Simulation summary

- transition state of the gas-phase reaction Mo(MeCp)(CO)(NO) + Si(NH2)(OSiH3)3 → MoH(NHSi(OSiH3)3)(MeCp)(CO)(NO), singlet path; second reactant: a molecular model of an amino group on oxide; surface modeled: silicon oxynitride: ωB97X-D3(BJ) H-N distance (breaking bond) 1.53 Å, H-N Mayer bond order (breaking bond) 0.17, Mo-H distance (forming bond) 1.72 Å, Mo-H Mayer bond order (forming bond) 0.55, Mo-N distance (forming bond) 2.17 Å, Mo-N Mayer bond order (forming bond) 0.55
- gas-phase protolysis Ru(Me-amd)2(CO)2 + HCl → Ru(Me-amd)Cl(CO)2 + HMe-amd, HMe-amd: N,N'-dimethylacetamidine, Me-amd: N,N'-dimethylacetamidinate: ωB97X-D3(BJ) H-N distance (new bond in the second product) 1.00 Å, H-N Mayer bond order (new bond in the second product) 0.97
- the product complex of the gas-phase protolysis Rh(Me-amd)(CO)2 + CH3SH → Rh(CH3S)(CO)2 + HMe-amd, singlet; HMe-amd: N,N'-dimethylacetamidine, Me-amd: N,N'-dimethylacetamidinate: ωB97X-D3(BJ) H-N distance (bond that the reaction forms) 1.01 Å, H-N Mayer bond order (bond that the reaction forms) 0.93